When a free-standing 2D crystal of Bi2SSeTe (R3m) (layer count 1) is calculated with PBE+D3(BJ) (remark: doubtful), the EA is 4.60 eV.
We ran DFT-PBE on the (110) surface plane of gallium arsenide (8.2 Å thin film) and found that its EA is 3.88 eV. As measured, the (110) surface of GaAs (F-43m) has an electron affinity of 4.07 eV (single crystal, (110) face, photoelectric threshold minus gap).
We ran DFT-r2SCAN on a free-standing 2D crystal of ordered GaTe0.25Se0.75 (P2/m) (2 ML) and found that its EA is 4.11 eV.
We ran DFT (LDA) on the (100) surface plane of argutite (germanium dioxide) (11.2 Å thin film) and found that its EA is 6.67 eV.
We ran revPBE on the (010) surface plane of Al3PAs2 (Cc) (11.9 Å thin film) and found that its EA is 4.32 eV.
We ran PBEsol+D3(BJ) on a free-standing 2D crystal of ordered AsSbSe0.5S2.5 (remark: doubtful) and found that its EA is 4.64 eV.
When the (110) surface plane of alpha-tin monosulfide (7.6 Å thin film) is calculated with DFT-PBE, the EA is 4.06 eV. When SnS (Pnma) is measured, the electron affinity is 3.65 eV (single crystal, 300 K, XPS and IPES).
When the (010) surface plane of tantalum pentoxide (Cmmm) (13.0 Å thin film) is calculated with DFT-PBE, the EA is 4.58 eV. In experiments on Ta2O5 (phase not stated), the electron affinity is 3.2 eV.